Simulation summary

EuIr3Ge7 (R-3c) was studied in r2SCAN, where its mean Bader basin volume V_Bader of Eu equals 17.1 Å³, its mean Bader basin volume V_Bader of Ir equals 20.7 Å³ and its mean Bader basin volume V_Bader of Ge equals 15.5 Å³.
BaMg4In2 (R-3m) was studied in r2SCAN, where its mean Bader basin volume V_Bader of Ba equals 32.0 Å³, its mean Bader basin volume V_Bader of Mg equals 11.1 Å³ and its mean Bader basin volume V_Bader of In equals 60.4 Å³.
HgV4O10 (C2/m) was studied in r2SCAN+U, where its mean Bader basin volume V_Bader of Hg equals 24.1 Å³, its mean Bader basin volume V_Bader of V equals 6.9 Å³ and its mean Bader basin volume V_Bader of O equals 14.3 Å³.
Sc2MgGa2 (P4/mbm) was studied in r2SCAN, where its mean Bader basin volume V_Bader of Sc equals 13.0 Å³, its mean Bader basin volume V_Bader of Mg equals 10.3 Å³ and its mean Bader basin volume V_Bader of Ga equals 31.5 Å³.
Within r2SCAN, CeNi4Al (Cmmm) is found to have a mean Bader basin volume V_Bader of Ce of 18.6 Å³, a mean Bader basin volume V_Bader of Ni of 14.7 Å³ and a mean Bader basin volume V_Bader of Al of 7.1 Å³.
Within r2SCAN, dibarium germanate (P2_1/c) is found to have a mean Bader basin volume V_Bader of Ba of 23.8 Å³, a mean Bader basin volume V_Bader of Ge of 7.8 Å³ and a mean Bader basin volume V_Bader of O of 16.0 Å³.
MnSeS (R3m) was studied in r2SCAN+rVV10, where its mean Bader basin volume V_Bader of Mn equals 9.4 Å³, its mean Bader basin volume V_Bader of Se equals 26.1 Å³ and its mean Bader basin volume V_Bader of S equals 24.2 Å³.
Bi2CdCoO6 (P1) was studied in r2SCAN+U, where its mean Bader basin volume V_Bader of Bi equals 15.5 Å³, its mean Bader basin volume V_Bader of Cd equals 14.9 Å³, its mean Bader basin volume V_Bader of Co equals 9.6 Å³ and its mean Bader basin volume V_Bader of O equals 13.5 Å³.